We ran TASK on InSnI3 (space group R3c) and found that its calculated TASK band gap indirectness (E_dir − E_g) is 0.00 eV.
When magnesium tin phosphide (MgSnP2) (space group P-4m2) is calculated with TASK, the calculated TASK band gap indirectness (E_dir − E_g) is 0.00 eV.
We ran TASK on Zn2TiGeN4 (space group Pc) and found that its calculated TASK band gap indirectness (E_dir − E_g) is 0.00 eV.
We ran TASK on InO(NO3) (space group P2/c) and found that its calculated TASK band gap indirectness (E_dir − E_g) is 0.15 eV.